Relaxed structures from a DFT study of interstitial Zn at the Ga core of the perfect 60° dislocation in GaAs (F-43m)

They can include metastable forms and reference structures, such as a clean host or a free molecule. Learned potentials proposed many of the starting structures, and made any amorphous part.

The defect in the dipole's cell (As288Ga288Zn, charge -2), relaxed in r2SCAN:
577
Lattice="18.9511 -19.7375 -0.8986 22.6495 19.7375 0.508 0 0 16.0337" pbc="T T T"
As 24.776 -0.429 -0.181
Ga 27.006 0.479 -0.163
As 23.007 -3.71 0.025
Ga 18.331 -2.884 0.008
Ga 25.312 -2.859 0.037
Ga 23.174 -6.171 0.149
As 16.096 -3.761 0.091
As 20.653 -16.856 0.202
Ga 23.029 -16.022 0.203
As 23.191 -13.555 0.236
As 25.608 -10.267 0.236
Ga 20.921 -9.455 0.225
As 20.868 -6.996 0.169
As 27.96 -6.903 0.217
Ga 16.26 -6.204 0.226
As 30.347 -3.38 0.198
Ga 16.108 -16.046 0.251
As 16.269 -13.591 0.319
Ga 25.554 -12.757 0.255
Ga 18.57 -12.747 0.261
As 18.617 -10.291 0.267
Ga 27.954 -9.419 0.277
Ga 30.301 -5.938 0.282
Ga 14.057 -9.498 0.384
As 14.006 -7.073 0.39
Ga 11.648 -3.025 0.416
Ga 32.927 -2.66 0.45
As 11.145 -0.65 0.389
As 11.775 -10.312 0.509
Ga 9.474 -6.376 0.621
As 40.463 -0.438 0.638
As 33.561 -0.253 0.553
Ga 35.946 0.419 0.617
As 7.162 -7.055 0.727
As 9.474 -3.992 0.744
As 36.456 2.852 0.814
Ga 5.18 -2.856 0.874
Ga 1.222 0.443 1.035
Ga 32.089 3.92 1.009
Ga 34.423 7.013 0.954
As 5.728 -0.439 1.068
Ga 8.148 0.331 1.067
As 8.828 2.747 1.14
As 32.112 6.321 1.06
Ga 29.811 10.271 1.171
As 29.86 3.084 1.272
Ga 11.359 3.457 1.272
As 11.316 6.01 1.257
Ga 13.652 6.934 1.336
Ga 27.55 7.093 1.293
As 13.657 9.456 1.281
As 27.512 9.512 1.287
Ga 16.004 10.278 1.35
As 16.068 12.764 1.341
Ga 25.334 13.592 1.348
As 18.404 6.149 1.423
As 25.305 6.186 1.387
Ga 20.712 6.978 1.425
As 20.671 9.44 1.385
Ga 22.976 10.277 1.364
As 23.032 12.735 1.38
Ga 18.43 13.559 1.387
As 18.637 16.02 1.435
As 25.513 16.044 1.416
As 16.25 2.835 1.48
Ga 18.555 3.683 1.516
Ga 25.441 3.734 1.465
Ga 21.009 16.864 1.451
As 14.444 -0.547 1.555
Ga 30.303 0.679 1.607
As 23.199 2.86 1.55
Ga 16.67 0.384 1.686
As 21.341 -0.444 1.783
Ga 23.596 0.417 1.786
As 28.166 -0.337 1.921
As 19.513 -3.722 2.035
Ga 21.789 -2.884 2.002
As 26.59 -3.658 2.081
Ga 14.931 -2.935 2.078
Ga 28.92 -2.714 2.125
As 17.2 -16.885 2.242
Ga 19.532 -16.026 2.212
Ga 22.034 -12.735 2.24
As 22.088 -10.271 2.231
Ga 24.417 -9.452 2.23
As 17.414 -7.022 2.231
As 24.38 -6.98 2.17
Ga 19.691 -6.177 2.165
Ga 26.706 -6.128 2.195
As 19.705 -13.567 2.258
Ga 15.162 -12.749 2.338
As 29.12 -10.306 2.299
Ga 17.472 -9.47 2.276
As 31.478 -6.869 2.308
As 15.19 -10.311 2.373
Ga 12.866 -6.277 2.412
Ga 33.859 -6.102 2.433
As 12.75 -3.863 2.4
Ga 10.631 -9.539 2.537
As 34.03 -3.621 2.462
Ga 36.467 -2.856 2.542
As 10.611 -7.136 2.597
As 37.012 -0.433 2.624
Ga 39.379 0.415 2.646
Ga 32.485 0.667 2.634
Ga 6.076 -6.212 2.756
Ga 8.467 -3.097 2.791
Ga 35.424 3.751 2.841
As 6.166 -3.778 2.853
As 35.525 6.183 2.935
As 2.303 -0.412 3.028
As 33.142 3.025 2.967
As 9.058 -0.729 3.094
Ga 4.671 0.44 3.068
As 5.214 2.869 3.103
Ga 7.659 3.626 3.138
Ga 30.98 7.088 3.095
As 30.959 9.497 3.15
As 7.763 6.119 3.164
Ga 10.141 6.903 3.24
As 12.667 2.707 3.317
Ga 28.76 3.89 3.27
As 28.696 6.307 3.275
Ga 12.489 10.34 3.263
Ga 26.392 10.308 3.308
As 26.425 12.745 3.338
Ga 13.147 0.234 3.436
Ga 14.987 3.639 3.439
As 14.877 6.126 3.365
As 21.879 6.157 3.439
Ga 17.207 6.965 3.41
Ga 24.161 7.002 3.392
As 17.181 9.441 3.362
As 24.111 9.454 3.364
Ga 19.511 10.261 3.385
As 19.578 12.725 3.388
Ga 21.906 13.562 3.39
As 22.113 16.02 3.443
Ga 24.445 16.895 3.431
As 26.58 2.917 3.489
Ga 22.038 3.699 3.538
As 19.761 2.856 3.551
As 17.888 -0.449 3.74
Ga 20.147 0.408 3.746
As 24.768 -0.431 3.85
Ga 26.985 0.496 3.835
As 23.008 -3.711 4.037
Ga 18.331 -2.884 4.018
Ga 25.314 -2.861 4.044
As 16.096 -3.761 4.1
As 20.655 -16.855 4.206
Ga 23.03 -16.022 4.21
As 23.191 -13.555 4.243
As 25.608 -10.269 4.244
Ga 20.92 -9.456 4.233
As 20.867 -6.996 4.178
As 27.959 -6.909 4.221
Ga 16.261 -6.203 4.235
Ga 23.174 -6.172 4.158
As 30.339 -3.416 4.19
Ga 16.109 -16.048 4.261
As 16.267 -13.591 4.328
Ga 25.555 -12.759 4.263
Ga 18.569 -12.748 4.27
As 18.617 -10.292 4.275
Ga 27.954 -9.424 4.285
Ga 30.304 -5.962 4.282
Ga 14.059 -9.495 4.393
As 14.007 -7.071 4.399
Ga 11.648 -3.027 4.425
As 11.144 -0.652 4.398
As 11.778 -10.307 4.518
Ga 32.903 -2.72 4.464
Ga 9.474 -6.379 4.629
As 40.481 -0.442 4.629
As 33.539 -0.309 4.598
Ga 35.941 0.426 4.635
As 7.162 -7.059 4.735
As 9.474 -3.994 4.752
As 36.452 2.858 4.827
Ga 5.179 -2.854 4.88
Ga 1.234 0.444 5.034
Ga 32.129 3.933 5.013
Ga 34.43 7.02 4.963
As 5.727 -0.438 5.076
Ga 8.147 0.332 5.075
As 8.828 2.747 5.148
As 32.121 6.331 5.073
Ga 29.812 10.266 5.179
As 29.883 3.127 5.268
Ga 11.358 3.456 5.281
As 11.315 6.008 5.265
Ga 13.651 6.932 5.345
Ga 27.563 7.061 5.302
As 13.657 9.452 5.288
As 27.519 9.488 5.295
As 16.071 12.756 5.339
As 18.402 6.15 5.432
As 25.306 6.187 5.399
Ga 20.71 6.979 5.434
As 20.668 9.441 5.393
Ga 16.005 10.273 5.353
Ga 22.973 10.28 5.372
As 23.03 12.738 5.387
Ga 18.432 13.554 5.392
Ga 25.331 13.598 5.351
As 18.644 16.015 5.434
As 25.512 16.049 5.422
As 16.248 2.835 5.489
Ga 18.553 3.684 5.527
Ga 25.449 3.74 5.483
Ga 21.016 16.862 5.455
As 14.442 -0.547 5.564
As 23.206 2.861 5.563
Ga 16.669 0.385 5.696
As 21.338 -0.443 5.799
As 28.278 -0.354 5.839
Ga 23.591 0.418 5.807
As 19.513 -3.721 6.044
Ga 21.789 -2.883 6.012
Ga 30.303 0.876 6.027
As 26.606 -3.648 6.088
Ga 14.931 -2.934 6.087
Ga 28.962 -2.757 6.138
As 17.211 -16.882 6.248
Ga 19.54 -16.022 6.219
Ga 22.038 -12.732 6.248
As 22.091 -10.267 6.239
Ga 24.422 -9.447 6.238
As 17.414 -7.021 6.239
As 24.388 -6.973 6.177
Ga 19.691 -6.175 6.174
Ga 26.717 -6.124 6.203
As 19.71 -13.564 6.266
Ga 15.167 -12.745 6.349
As 29.119 -10.31 6.308
Ga 17.474 -9.468 6.285
As 31.478 -6.878 6.315
As 15.192 -10.308 6.382
Ga 12.867 -6.277 6.421
Ga 33.865 -6.131 6.437
As 12.75 -3.862 6.409
Ga 10.633 -9.537 6.547
As 34.046 -3.66 6.458
Ga 36.481 -2.868 6.543
As 10.611 -7.135 6.606
As 37.063 -0.447 6.602
Ga 39.415 0.415 6.635
Ga 32.622 0.683 6.669
Ga 6.076 -6.208 6.761
Ga 8.467 -3.096 6.798
As 6.165 -3.775 6.859
Ga 35.44 3.764 6.859
As 35.529 6.192 6.948
As 2.3 -0.411 7.037
As 33.154 3.056 6.995
As 9.057 -0.728 7.102
Ga 4.669 0.439 7.077
As 5.213 2.869 7.111
Ga 7.657 3.625 7.146
Ga 30.987 7.09 7.109
As 7.762 6.117 7.173
Ga 10.14 6.9 7.248
As 30.96 9.498 7.159
As 12.667 2.708 7.325
Ga 28.799 3.86 7.345
As 28.712 6.285 7.293
Ga 12.489 10.333 7.271
Ga 26.387 10.32 7.299
As 26.423 12.754 7.338
Ga 13.146 0.236 7.444
Ga 14.986 3.64 7.448
As 14.876 6.127 7.375
As 21.877 6.159 7.446
Ga 17.206 6.967 7.419
Ga 24.157 7.006 7.4
As 17.18 9.443 7.371
As 24.109 9.458 7.37
Ga 19.51 10.262 7.394
As 19.577 12.726 7.397
Ga 21.905 13.564 7.399
Ga 24.445 16.896 7.441
As 26.605 2.904 7.49
Ga 22.04 3.701 7.545
As 22.113 16.021 7.452
As 19.762 2.858 7.559
As 17.886 -0.448 7.751
As 24.831 -0.425 7.835
Ga 20.144 0.409 7.757
Ga 27.073 0.484 7.806
As 23.015 -3.705 8.043
Ga 18.332 -2.883 8.027
As 16.097 -3.76 8.109
Ga 25.325 -2.863 8.054
As 20.656 -16.855 8.216
Ga 23.031 -16.022 8.219
Ga 20.923 -9.453 8.242
As 20.871 -6.992 8.185
As 27.961 -6.908 8.232
Ga 16.261 -6.202 8.244
Ga 23.178 -6.168 8.166
As 30.357 -3.421 8.209
Ga 16.124 -16.044 8.269
As 16.275 -13.588 8.336
As 23.192 -13.554 8.252
Ga 25.555 -12.758 8.271
Ga 18.575 -12.745 8.278
As 18.62 -10.288 8.283
As 25.608 -10.268 8.253
Ga 27.955 -9.424 8.294
Ga 30.309 -5.968 8.291
Ga 14.059 -9.496 8.402
As 14.007 -7.071 8.408
Ga 11.648 -3.024 8.433
As 11.143 -0.649 8.406
As 11.777 -10.308 8.528
Ga 32.935 -2.76 8.456
As 33.692 -0.385 8.542
Ga 9.474 -6.374 8.637
As 40.477 -0.439 8.642
Ga 36.04 0.419 8.617
As 7.162 -7.05 8.741
As 9.474 -3.99 8.76
As 36.471 2.859 8.836
Ga 5.179 -2.854 8.89
Ga 1.231 0.444 9.046
Ga 32.094 3.92 9.05
Ga 34.425 7.017 8.977
As 5.725 -0.438 9.085
Ga 8.146 0.331 9.084
As 32.115 6.323 9.088
As 8.827 2.747 9.157
Ga 29.811 10.278 9.183
Ga 11.358 3.456 9.29
As 11.315 6.008 9.275
Ga 27.547 7.101 9.281
As 13.656 9.453 9.299
As 27.511 9.518 9.286
As 29.883 3.046 9.359
As 18.402 6.153 9.44
As 25.309 6.184 9.397
Ga 13.651 6.932 9.354
Ga 20.71 6.981 9.442
As 20.669 9.442 9.402
Ga 16.006 10.272 9.366
Ga 22.974 10.281 9.38
As 23.031 12.738 9.397
As 16.07 12.754 9.355
Ga 18.431 13.553 9.402
Ga 25.333 13.595 9.36
As 18.644 16.014 9.446
As 25.512 16.047 9.431
As 16.249 2.837 9.497
Ga 18.553 3.687 9.534
Ga 25.464 3.732 9.488
Ga 21.016 16.865 9.465
As 14.441 -0.544 9.572
As 23.216 2.862 9.564
Ga 16.667 0.387 9.704
As 21.362 -0.438 9.794
As 28.294 -0.363 9.841
Ga 23.625 0.42 9.796
Ga 21.795 -2.879 10.019
As 19.518 -3.717 10.052
As 26.603 -3.656 10.1
Ga 14.931 -2.931 10.094
Ga 28.95 -2.75 10.14
Ga 19.541 -16.023 10.23
As 22.091 -10.268 10.248
Ga 24.42 -9.449 10.247
As 17.417 -7.018 10.247
As 24.385 -6.976 10.186
Ga 19.695 -6.172 10.182
Ga 26.712 -6.127 10.214
As 17.213 -16.883 10.26
As 19.71 -13.564 10.275
Ga 22.038 -12.733 10.257
As 29.119 -10.307 10.318
Ga 17.477 -9.466 10.293
As 31.478 -6.872 10.331
Ga 30.328 0.799 10.348
Ga 15.172 -12.743 10.356
As 15.195 -10.306 10.39
Ga 12.869 -6.271 10.429
As 12.751 -3.858 10.417
Ga 33.864 -6.125 10.454
As 34.045 -3.651 10.484
Ga 32.696 0.625 10.506
Ga 10.637 -9.527 10.555
As 10.614 -7.127 10.614
Ga 36.481 -2.866 10.555
As 37.061 -0.446 10.634
Ga 39.413 0.414 10.656
Ga 6.076 -6.209 10.772
Ga 8.466 -3.095 10.807
As 6.165 -3.776 10.869
Ga 35.441 3.764 10.867
As 2.298 -0.411 11.048
As 33.171 3.02 10.987
As 35.536 6.192 10.954
As 9.057 -0.727 11.112
Ga 4.668 0.439 11.087
As 5.213 2.869 11.12
Ga 30.979 7.118 11.108
Ga 7.657 3.625 11.156
As 7.762 6.118 11.182
As 30.963 9.522 11.165
As 12.667 2.708 11.334
Ga 28.778 3.999 11.3
As 28.681 6.389 11.282
Ga 10.14 6.902 11.257
Ga 12.489 10.337 11.282
Ga 26.389 10.313 11.313
As 26.424 12.75 11.349
As 14.876 6.128 11.384
Ga 17.206 6.967 11.429
Ga 24.164 7.001 11.404
As 17.18 9.443 11.383
As 24.111 9.454 11.378
Ga 19.511 10.262 11.404
As 19.577 12.727 11.408
Ga 21.905 13.565 11.409
Ga 24.444 16.895 11.45
Ga 13.146 0.236 11.454
As 26.625 2.928 11.494
Ga 14.986 3.64 11.456
Ga 22.043 3.699 11.547
As 21.881 6.158 11.452
As 22.112 16.023 11.463
As 19.764 2.858 11.563
As 17.893 -0.446 11.752
Ga 20.154 0.41 11.754
Ga 27.051 0.492 11.761
As 24.814 -0.418 11.852
Ga 18.333 -2.881 12.033
As 16.098 -3.758 12.116
As 23.017 -3.703 12.052
Ga 25.325 -2.854 12.062
As 20.656 -16.856 12.227
Ga 23.031 -16.022 12.229
As 20.871 -6.992 12.194
As 27.962 -6.903 12.242
Ga 23.179 -6.165 12.175
As 30.35 -3.399 12.217
Ga 16.12 -16.045 12.28
As 16.274 -13.589 12.346
As 23.192 -13.554 12.261
Ga 25.555 -12.757 12.28
Ga 18.574 -12.745 12.288
As 18.62 -10.289 12.292
As 25.609 -10.267 12.262
Ga 20.923 -9.452 12.25
Ga 27.956 -9.42 12.304
Ga 16.264 -6.199 12.252
Ga 30.306 -5.951 12.305
Ga 14.064 -9.49 12.41
As 14.01 -7.066 12.415
Ga 11.648 -3.024 12.442
As 11.142 -0.649 12.416
As 11.782 -10.298 12.535
Ga 32.929 -2.718 12.475
Ga 9.474 -6.375 12.647
As 33.637 -0.328 12.551
Ga 36.003 0.417 12.644
As 40.475 -0.439 12.66
As 7.162 -7.051 12.752
As 9.474 -3.99 12.769
As 36.469 2.855 12.843
Ga 5.178 -2.855 12.899
Ga 30.272 0.894 12.86
Ga 32.111 3.962 13.014
Ga 34.434 7.03 12.98
As 5.724 -0.438 13.095
Ga 8.145 0.331 13.093
Ga 1.229 0.443 13.058
As 32.122 6.356 13.08
As 8.827 2.747 13.166
Ga 29.811 10.276 13.196
As 29.842 3.245 13.314
Ga 11.358 3.457 13.298
As 11.315 6.01 13.283
Ga 27.543 7.102 13.316
As 13.656 9.456 13.309
As 27.51 9.519 13.31
As 18.404 6.151 13.448
As 25.306 6.18 13.408
Ga 13.651 6.934 13.363
Ga 20.713 6.979 13.449
As 20.67 9.441 13.41
Ga 16.005 10.276 13.377
Ga 22.976 10.279 13.388
As 23.031 12.737 13.405
As 16.069 12.76 13.37
Ga 18.43 13.556 13.413
Ga 25.333 13.594 13.369
As 25.511 16.046 13.44
As 16.25 2.836 13.504
Ga 18.555 3.685 13.54
Ga 25.457 3.726 13.485
As 18.642 16.017 13.46
Ga 21.014 16.864 13.476
As 14.445 -0.545 13.579
As 23.207 2.863 13.571
Ga 16.673 0.385 13.709
As 21.345 -0.442 13.801
Ga 23.6 0.421 13.804
As 28.254 -0.317 13.906
Ga 21.79 -2.882 14.025
As 19.514 -3.72 14.059
As 26.607 -3.639 14.109
Ga 14.932 -2.933 14.103
Ga 19.538 -16.024 14.239
As 24.388 -6.971 14.195
Ga 19.692 -6.175 14.19
Ga 26.716 -6.116 14.223
Ga 28.952 -2.721 14.156
As 17.209 -16.884 14.27
As 19.71 -13.564 14.284
Ga 22.037 -12.732 14.266
As 22.092 -10.267 14.257
As 29.12 -10.305 14.327
Ga 17.473 -9.47 14.302
Ga 24.422 -9.445 14.255
As 17.415 -7.022 14.256
As 31.474 -6.862 14.342
Ga 15.163 -12.749 14.364
As 15.191 -10.31 14.398
Ga 12.867 -6.275 14.438
As 12.751 -3.86 14.425
Ga 33.859 -6.107 14.465
As 34.034 -3.63 14.499
Ga 32.579 0.705 14.502
Ga 10.632 -9.534 14.564
As 10.612 -7.132 14.623
Ga 36.473 -2.859 14.566
As 37.043 -0.44 14.654
Ga 39.397 0.414 14.669
Ga 6.076 -6.209 14.782
Ga 8.467 -3.095 14.816
As 6.165 -3.776 14.878
Ga 35.425 3.749 14.867
As 33.129 3.051 14.978
As 35.524 6.182 14.959
As 9.059 -0.728 15.119
As 2.295 -0.412 15.06
Ga 4.666 0.439 15.097
As 5.212 2.868 15.13
Ga 30.977 7.096 15.12
Ga 7.657 3.626 15.164
As 7.762 6.118 15.191
As 30.96 9.504 15.175
Zn 30.307 0.257 15.287
As 12.668 2.708 15.342
As 28.685 6.338 15.307
Ga 10.14 6.903 15.266
Ga 12.488 10.344 15.291
Ga 26.387 10.319 15.329
Ga 28.752 3.93 15.358
As 14.878 6.127 15.391
Ga 17.208 6.967 15.437
Ga 24.162 7 15.414
As 17.181 9.444 15.391
As 24.111 9.454 15.387
Ga 19.512 10.262 15.412
As 19.577 12.727 15.417
As 26.424 12.753 15.361
Ga 21.906 13.563 15.417
Ga 13.149 0.235 15.461
As 26.586 2.908 15.511
Ga 14.988 3.64 15.464
As 21.879 6.157 15.462
As 22.111 16.022 15.473
Ga 24.443 16.893 15.46
As 19.761 2.856 15.572
Ga 22.039 3.7 15.557
As 17.89 -0.449 15.763
Ga 20.149 0.407 15.766
